Computed values

crystal & system & theory & remark & result \\
\hline
hydroxylated ZrO$_2$(-111) of the monoclinic phase, with 4.5 bridging OH groups per nm² & reaction O-Ti(NMe2)3* + H2O → O-Ti(NMe2)2(OH)* + HNMe2 (co-reactant's ligand exchange; following O-H* + Ti(NMe2)4 → O-Ti(NMe2)3* + HNMe2; the grafted Ti is bonded to two O of the surface), 1.33 nm² cell & HSE06-D3(BJ)//r2SCAN+rVV10 & - & E$_{LUMO}$ of the reacted slab vs. vacuum (any gas-phase product removed) -1.70 eV \\
α-cristobalite SiO$_2$(101) surface with 4.9 single silanol groups/nm² & reaction O-H* + Ta(NtBu)(NMe2)3 → O-Ta(NtBu)(NMe2)2* + HNMe2 (first ligand exchange), 1.63 nm² cell & HSE06-D3(BJ)//r2SCAN+rVV10 & - & E$_{LUMO}$ of the reacted slab vs. vacuum (any gas-phase product removed) -0.85 eV \\
otherwise clean GaP(001)-(2×4) with mixed dimers & reaction PH3(g) + Cl* → PH2* + HCl(g) (exchange with a surface group; the molecule's H atom bonds to the surface group's Cl atom, and the rest of the molecule stays on the surface) at a surface Ga atom, a neighbouring P bears H, 2.36 nm² cell & r2SCAN+rVV10 & its k-points omit Γ, so the gap may be too wide & E$_{LUMO}$ of the reacted slab vs. vacuum (any gas-phase product removed) -3.49 eV \\
H-terminated Ge(111) (one H per surface Ge atom) & etch step (*Ge)SiCl3 + HCl(g) → *GeH + SiCl4(g) (HCl breaking the last Si-Ge back bond), 1.25 nm² cell & HSE06-D3(BJ)//r2SCAN+rVV10 & its k-points omit Γ, so the gap may be too wide & E$_{LUMO}$ − E$_{vac}$ of the slab (after the step, any gaseous product desorbed) -3.05 eV \\